{"formula": "SiH3(NMe2) adsorbed on hydroxylated tetragonal SrTiO3(001), SrO-ended, with 3.3 OH that bridge two Sr and 3.3 lattice OH per nm²", "case": "coverage 0.83 per nm², intact", "xc": "r2SCAN+rVV10", "remark": "not checked against measurements; the real surface's reconstruction is left out; the surface is metastable, as it has a lower form; a bond of the surface opens", "adsorption energy (negative if bound) [eV]": -1.65}
{"formula": "pristine (010) facet of Pnma NiSi (smallest lattice constant b)", "case": "C atom (bonded to 3 H and C; one of 2 alike) of intact adsorbed ZnEt2, coverage 0.44 per nm²", "xc": "r2SCAN on r2SCAN+rVV10 geometries", "remark": "the thin slab distorts; the surface is metastable, as it has a lower form; at best metastable, as a reacted form is lower", "Bader charge of C (ground state) [e]": -0.02, "Bader charge of C (with the core hole, counting its charge) [e]": -1.08, "adsorbate's gain of Bader electrons with the core hole (which overstates the charge transfer)": 0.36, "range of the initial-state C 1s shifts over the like atoms (highest less lowest) [eV]": 0.16}
{"formula": "initial TS of Si-N bond breaking in Si(NHSiH3)2(NH2)-NHSiH3 (silicon nitride cluster model) by OH⁻ in the presence of N(CH3)4⁺ in aqueous solution", "case": "3 further explicit waters, etchant at 1 mol/L, its parts already together, associative path; at this point: Si-O forms", "xc": "ωB97M-V/SMD//B3LYP-D4", "Si-N Wiberg bond order (bond to the leaving group)": 0.76, "intrinsic atomic orbital charge on the central Si [e]": 1.71, "intrinsic atomic orbital charge on the leaving N [e]": -1.17, "Si-O Wiberg bond order (forming bond)": 0.15}
{"formula": "4H-silicon carbide", "sg": "P6_3mc", "case": "pair made of a S-on-C substitution and a vanadium-on-Si substitution, 4H polytype, charge +2, spin 1/2, on the quasi-cubic site of C and the quasi-cubic site of Si, about Cs symmetry, nucleus: Si with 4 C at 1.86 to 1.90 Å, 3.23 Å from the atom with the most spin, mean of 2 alike", "xc": "PBEsol on HSE06 geometries", "remark": "the isotropic part lacks core polarization", "isotropic ²⁹Si hyperfine coupling a [MHz]": -7.05, "axial ²⁹Si hyperfine coupling b (A∥ = a + 2b) [MHz]": -0.72}